First-principles data

According to r2SCAN meta-GGA, the 155Gd nuclear gamma resonance (NGR) spectrum of GdYO2(OH)2 [Pm, #6] has a δ(Gd) relative to the SmPd3 source of 0.51 mm/s, a nuclear quadrupole coupling constant of gadolinium of -1.50 mm/s, an EFG tensor eigenvalue Vzz for Gd of -3.41 ×10²¹ V/m² and a Gd quadrupolar asymmetry parameter ηQ of 0.59. According to r2SCAN meta-GGA, Mg4In5Sn [P4/mmm, #123] has a number of 5p electrons per tin atom in filled states of 2.2 and a tin 5p band centre (filled states only, Fermi level at zero) of -3.39 eV. According to r2SCAN meta-GGA, Ho2Mo3Si4 [P21/c, #14] has a bulk modulus K of 168 GPa. At the r²SCAN+rVV10 level, Tl3Au2Br7 [I4/mmm, #139] shows a spectral reflectance R(λ) at 450 nm of 14 %, a spectral reflectance R(λ) at 550 nm of 11 %, a spectral reflectance R(λ) at 633 nm of 19 % and a spectral reflectance R(λ) at 650 nm of 23 %. At the r2SCAN meta-GGA level, ZrPd6Ag [P4/mmm, #123] shows a Pd–Pd nearest-neighbor distance of 2.80 Å, a first-neighbor distance r(Zr–Pd) of 2.80 Å and a first-neighbor distance r(Pd–Ag) of 2.82 Å. According to r²SCAN+rVV10 shifted to the HSE06 gap, Ca4Te3I2 [C2/m, #12] has an index of refraction at 589 nm for light polarized 50° from the c-axis of 2.30, a refractive index at 589 nm in a direction 21° from the a axis of 2.36 and a refractive index along the b axis at 589 nm of 2.38. According to r²SCAN+U, CuCrTaO6 [P42nm, #102] has a conduction-band density-of-states effective mass of 0.49 mₑ, an effective DOS Nc (T = 300 K) of 8.6e+18 per cm³, a separation between the lowest conduction band and the next one of the same spin of 0.10 eV, a separation between the spin-up and spin-down conduction band minima of 1.94 eV, a hole effective mass of 2.5 mₑ and a valence band DOS mass of 3.2 mₑ. According to r²SCAN with spin–orbit coupling, Cs3B6H12S4Br [P63mc] has a hole-band spin splitting of 9 meV, a VB spin-splitting coefficient α of 0.09 eV Å and a conduction band spin-splitting energy of 1 meV.